Computed values

1. SrPb2Te3 (P-3m1): MS0 CBM effective mass 0.19 m_0